Crystal	Space group	System	Method	Surface formation energy [J/m²]
Mg4HgCd2ZnSb16	I222	(010) surface	r²SCAN+rVV10	0.45
(100) Al1 Cu1 Fe4 S8 surface	F-43m	-	r²SCAN	0.30
(001) Mo3 Sb5 Te2 surface	I4/mmm	-	r²SCAN+rVV10	1.39
Gd2Fe3Ni7	C2/m	(10-3) surface	r²SCAN	2.00